With transition-state theory on rev-vdW-DF2//r²SCAN+rVV10, we obtain for the reaction O-H* + MoCl5 → O-MoCl4* + HCl on beta-Si3N4 (0001) with 6.0 OH and 6.0 NH groups per nm² (surface cell area 1.50 nm², p = 10 Pa) (remark: this method missed its lab check on sticking probabilities; a higher saddle may lie on the way; includes a surface proton's move; the slab has a lower form) an Ea(from adsorbed state, 250 °C) in the Arrhenius rate law of 1.43 eV and a log10 of the surface reaction rate constant relative to the adsorbed state, k in s⁻¹, T = 250 °C of -0.6. Calculations on polar orthorhombic (Pca21) ZrO2 with Co on 6.25% of the cation sites and compensating vacancies on 3.12% of the O sites (stress-free, one quasi-random Zr30Co2O62 cell) with r2SCAN (remark: not checked against measurements) yield an a-axis lattice parameter of 5.269 Å, a lattice constant b of 5.067 Å and a unit-cell edge c of 5.117 Å. With rev-vdW-DF2, we obtain for the fragmentation of cyclo[CH(SiCl2)CHCHCHCH] into cyclopentadienyl and SiCl2 (all species adsorbed) on the Si-terminated (10-11) plane of MoSi2 in its hexagonal phase (remark: this method missed its lab check) an Ea from the adsorbed reactant of 1.08 eV. Calculations on P21/c Hf0.5Zr0.5O2 with 6.25% of the cations replaced by Al and 6.25% by Ta (lattice-matched to the polar phase's (001) plane under +2% biaxial strain, own minimum-energy orientation, cation disorder from a single Hf14Zr14Al2Ta2O64 SQS) with r²SCAN+rVV10 (remark: not checked against measurements) yield a mean static dielectric constant at fixed strain of 19.0, a static permittivity normal to the film at fixed strain, with its long axis in the film's plane and its twofold axis in the film's plane of 21.4, a mean optical dielectric constant of 4.69, a smallest principal component of the clamped static dielectric tensor of 16.0, an intermediate principal static dielectric constant at constant strain of 19.5 and a maximum principal static dielectric constant, strain-clamped of 21.5. Calculations on a two-atom system of uncharged Li and Co in free space (collision treated classically, repulsive wall only, lowest state found, as a function of relative translational energy) with scalar-relativistic CCSD(T) (remark: not checked against measurements; less sure, as one determinant describes the pair poorly) yield a transport cross section at 100 eV of 1.43 Å², a transport cross section at 300 eV of 0.724 Å², a transport cross section at 1000 eV of 0.298 Å² and a transport cross section at 3000 eV of 0.115 Å². With r²SCAN ΔSCF on r²SCAN+rVV10 geometries, we obtain for a surface Ru atom (bonded to H and 9 Ru, and to C of the adsorbate; 0.1 Å above the adsorbate-free surface's top heavy atom) beside reacted HCOOH (split into CHO2 (on Ru) and H (on Ru)) on bare Ru(0001) (coverage 0.99 per nm²) (remark: other products may be lower) an EB(Ru 3d5/2) (EF = 0, calibrated to one experimental line) of 279.84 eV, a binding energy offset of the ruthenium 3d5/2 photoemission peak from the substrate's own peak of -0.16 eV, an initial-state component of the Ru 3d5/2 binding energy shift with respect to the substrate line of -0.20 eV and a final-state relaxation term in BE(Ru 3d5/2) − BE(substrate Ru 3d5/2) of 0.04 eV. Calculations on the reaction Cl* + H* → HCl(g) (recombinative desorption; both atoms leave one Ge atom) with both atoms from the first of two neighbouring top atoms that aren't dimerised (GeH-Cl and GeH-H) on otherwise H-covered Si(001)-2×1, with its top two layers of Ge (2.36 nm² cell) with transition-state theory on ωB97M-V//r²SCAN+rVV10 with a CCSD(T) cluster correction (remark: r2SCAN+rVV10 missed its lab check on barriers) yield a log10 of the rate coefficient for crossing the barrier, in s⁻¹, at 400 °C of -1.5, a log10 of the rate coefficient for crossing the barrier, in s⁻¹, at 600 °C of 2.0, a log10 of the rate coefficient for crossing the barrier, in s⁻¹, at 800 °C of 4.3 and a log10 of the rate coefficient for crossing the barrier, in s⁻¹, at 1000 °C of 5.8. Calculations on a hydrogen–carbon defect pair (H_i–C_O) in baddeleyite-type HfO2 (charge 0, spin 1/2, on the O site with 3 Hf at a mean 2.08 Å, about C1 symmetry, nucleus: Hf with 6 O at 2.03 to 2.27 Å and 1 C at 2.30 Å, 2.3 Å from the atom with the most spin) with HSE06 (remark: this charge is never the stable one; the isotropic part lacks core polarization) yield a Hf-177 isotropic HFCC of 58.4 MHz and a ¹⁷⁷Hf anisotropic hyperfine parameter b (A∥ = a + 2b) of 5.83 MHz. Calculations on the gas-phase ion-pair formation e⁻ + TeMe2 → TeMe⁻ + CH3⁺ + e⁻ with CCSD(T)//ωB97X-D3(BJ) (remark: not checked against measurements) yield a minimum energy thermochemically required for the reaction at 0 K of 10.33 eV. Calculations on the reaction BuSH → SBu* + H* (by S-H scission; BuSH = butanethiol) on clean Mo(110) surface (surface cell area 1.12 nm², p = 10 Pa) with transition-state theory on r²SCAN+rVV10 (remark: this method missed its lab check on sticking probabilities) yield an Ea(from adsorbed state, 250 °C) in the Arrhenius rate law of 0.12 eV, a log10(A / s⁻¹) for the reaction from the adsorbed state at 250 °C of 12.3, a log10 of the surface reaction rate constant relative to the adsorbed state, k in s⁻¹, T = 250 °C of 11.1, a common logarithm of the rate coefficient for the reverse process (per second) at 250 °C of -5.9 and a base-10 logarithm of the reactive sticking coefficient, 250 °C of 0.0. With B2GP-PLYP-D3(BJ)//ωB97X-D3(BJ), we obtain for the gas-phase ion-pair formation e⁻ + Sn(iPr) → Sn⁻ + iPr⁺ + e⁻ (remark: not checked against measurements) a minimum energy thermochemically required for the reaction at 0 K of 8.10 eV. Calculations on the gas-phase dissociative electron attachment e⁻ + tBuOH → CH3C(CH2)(CH3)OH⁻ + H (parent molecule: tert-butanol) with ωB97M-V//ωB97X-D3(BJ) (remark: not checked against measurements) yield a minimum energy thermochemically required for the reaction at 0 K of 3.69 eV.